Calculated properties

| compound | symmetry | system | method | remark | volume [Å³ per atom] |
|---|---|---|---|---|---|
| ordered AsSbSe0.5Te2.5 | Pm | (001) in-plane biaxial strain of -1% | SevenNet-0+D3(BJ) (machine-learned potential) | - | 28 |
| ordered Mn3Sn0.5Ge0.5 | P4/mmm | - | SevenNet-l3i5 (machine-learned potential) | not the ground state | 14 |
| B2 W0.5Mo0.5 | Pm-3m | - | DFT (LDA) | - | 15 |
| FeCo2MoO6 | R3 | - | PBE+U | - | 11 |
| GaSnN2 | R-3m | at a pressure of 7.5 GPa | DFT (PBE) | - | 12 |
| ordered Sc0.6In0.4N | I4/mmm | +2.25% uniaxial strain parallel to [001] | SevenNet-0 (machine-learned potential) | - | 12 |
| TiWGe2Si2 | C2 | - | MACE-MPA-0 (machine-learned potential) | - | 15 |
| YSc2N3 | P-3m1 | - | DFT (r2SCAN) | - | 12 |